- Si–O bond scission in SiF3-OSi(OH)3, a molecular model of SiO2, via acidic hydrolysis with H3O⁺ in water, 6 further explicit waters, etchant at 1 mol/L, associative path: ωB97M-V/SMD//B3LYP-D4 (remark: this method missed its lab check; no saddle was found, so a constrained structure stands in for it; probably too high, as the hydronium must stay beside the bond) electronic energy of TS1 (Si–O bond formation and H transfer) relative to the separated reactants -28.4 kJ/mol
- O/Ag(111) with 4.6 O atoms nm⁻² adsorbed on the originally clean surface, removal of one surface atom as AgO(g), 0.86 nm² cell: rev-vdW-DF2//r2SCAN+rVV10 (remark: not checked against measurements; a rebuilt layer, which a real surface needn't reach; an upper bound) energy of removal at the most favourable site found, using surface ligands where any are needed 4.15 eV
- W (Im-3m), Mg on W's site at the 1/2⟨111⟩ 71° mixed dislocation, Burgers vector 1/2⟨111⟩, line along ⟨111⟩, glide plane (110), one defect per 8.2 Å of line: r2SCAN on PBEsol geometries (remark: this method missed its lab check) defect–dislocation binding energy, positive for attraction 0.67 eV
- low quartz (silica), bismuth-on-silicon substitution, charge 0, spin 1/2, about C1 symmetry, nucleus: O with 1 Si at 1.60 Å and 1 Bi at 2.02 Å, 3.15 Å from the atom with the most spin: hybrid DFT (HSE06) smallest-magnitude principal value of the ¹⁷O hyperfine tensor -43.8 MHz, ¹⁷O principal hyperfine coupling constant (middle by magnitude) -44.4 MHz, ¹⁷O HFC principal value A_ii (greatest in magnitude) -78.2 MHz, core spin-polarisation contribution to A_iso(¹⁷O) 7.93 MHz
- gallium nitride, osmium-on-gallium substitution, charge +3, spin 1, about C3v symmetry, nucleus: Ga with 4 N at 1.92 to 2.08 Å, 3.29 Å from the atom with the most spin, mean of 3 alike: PBEsol on HSE06 geometries (remark: the isotropic part lacks core polarization) isotropic hf interaction constant a of ⁶⁹Ga 14.1 MHz, anisotropic part (A∥ − a_iso)/2 of the ⁶⁹Ga hyperfine interaction 4.06 MHz
- amorphous Ga-Zn oxide (Ga:Zn = 1:1), mean spectrum of 8 random O atoms, defect-free, quenched sample 1, 1 eV broadening, energy scale calibrated to ZnO's measured peak: LAK with a full core hole on r2SCAN geometries (remark: such values missed their lab check; a learned potential made the glass) O K-edge absorption onset at a cross section of 0.25 Mb 532.15 eV, normalized first moment of the O K-edge XAS spectrum over 528–548 eV 538.68 eV, photon energy at the only peak of the oxygen K-edge X-ray absorption spectrum 534.3 eV
- a-In-Ga-O (cation ratio In:Ga = 3:1), In atom (bonded to 5 O at 2.07 to 2.25 Å), defect-free, quenched sample 7: LAK on r2SCAN geometries (remark: such values missed their lab check, which had only other elements; a learned potential made the glass; the sign means little, as η is near 1) QCC C_Q for In-115 193 MHz
- gas-phase reaction CpMo(CO)2(CH2CHCH2) + SiCl4 → CpMo(CO)2Cl + SiCl3CH2CHCH2: ωB97M-V//ωB97X-D3(BJ) (remark: not checked against measurements; part of the path wasn't followed, so the barrier may be higher) enthalpy of activation at 298 K (singlet pathway, from separated reactants) 159.9 kJ/mol
- ordered inverse spinel zinc orthostannate (P4122, no. 91), molybdenum-on-zinc substitution, on the 4a site with 6 O neighbours at a mean 2.13 Å: DD-RSH-CAM (remark: a lower state may be missing) emission linewidth at 300 K for electron capture by the +3 charge state 0.74 eV
- initially bare Pd(111), after adsorbing 7.6 F per nm², 0.79 nm² cell: r2SCAN+rVV10 (remark: a rebuilt layer, which a real surface needn't reach; its electronic state is in doubt; r2SCAN+rVV10's magnetism here may be an artefact) mean Bader charge on the unmodified surface, lifted Pd bonded to 4 added F -0.04 e, post-modification mean Bader charge, lifted surface Pd bonded to 4 added F 1.14 e, mean length before the modification step of the back bonds to palladium that remain intact, at a lifted surface palladium atom bonded to 4 of the added fluorine atoms 2.751 angstrom, bond length d_avg after modification (unbroken backbonds to Pd neighbors, lifted surface Pd coordinated to 4 added F) 3.160 angstrom
- vitreous MgSiO3, reaction Mg-O + H2 → Mg-H + H-O of one molecule with one Mg-O bond, at one 2.02 Å bond picked for a low product, with the attacked Mg bonded to 5 O, and the leaving O to 1 Si and 2 Mg at angles of 91° and 137° to the bond: r2SCAN+rVV10 (remark: a learned potential made the glass) theoretical electronic gap of the cell at k = 0 before the gas molecule enters 3.97 eV, theoretical HOMO–LUMO gap of the reactant-complex cell at Γ 4.05 eV, theoretical transition-state band gap at Γ 3.73 eV, theoretical cell bandgap at the Γ point after the reaction 4.64 eV
- S/Nb(110) with 1.1 S atoms nm⁻² adsorbed on the originally clean surface, 0.92 nm² cell: r2SCAN+rVV10 (remark: from a provisional projection) ⟨ICOHP⟩ of intact Nb–Nb back bonds, before modification, surface Nb sites taking up 1 added S -2.13 eV, mean ICOHP per intact Nb–Nb back bond in the modified surface, surface Nb carrying 1 added S -1.96 eV
- H3O⁺-assisted aqueous hydrolysis of the Ge-O bond in the Ge silicate cluster GeF3-OSi(OH)3, 3 further explicit waters, etchant at 1 mol/L, associative path: ωB97M-V/C-PCM//B3LYP-D4 (remark: this method missed its lab check; in ωB97M-V/SMD it lies below a neighboring minimum, so is no barrier from that side) TS3 free energy referenced to the free reactants (H transfer, 25 °C) -5.1 kJ/mol
- HCl adsorbed on Ni-terminated δ-Ni2Si(100) (axes b < a < c) precovered with 9.6 SiCl per nm², 1.05 nm² cell: r2SCAN+rVV10//rev-vdW-DF2 (remark: the same calculation in rev-vdW-DF2 missed its lab check on clean surfaces; an adsorbed state may be short-lived; it binds differently on the clean surface) adsorption energy penalty vs. the clean surface (positive = weaker binding) 0.38 eV
- substrate-free HfO2 film with a thickness of 10 cation layers, cut parallel to the (111) plane of the polar Pca21 crystal, polar axis c, bare: r2SCAN+rVV10 (remark: not checked against measurements) average bond length of 2-fold coordinated O at the negative polar surface 1.98 angstrom, average Bader charge of O bonded to 2 cations at the negative polar face -1.25 e, average bond length of 3-fold coordinated O at the negative polar surface 2.13 angstrom, average Bader charge of O bonded to 3 cations at the negative polar face -1.33 e, average bond length of 4-fold coordinated O at the negative polar surface 2.19 angstrom, average Bader charge of O bonded to 4 cations at the negative polar face -1.33 e
- precursor complex in the gas-phase ligand metathesis of Ta(CH3O)5 with Zn(C2H5)2 giving Ta(C2H5)(CH3O)4 and Zn(C2H5)(CH3O), singlet: ωB97X-D3(BJ) r_Zn–O (bond formed during the reaction) 2.41 angstrom, Mayer bond order of the Zn–O bond formed in the reaction 0.08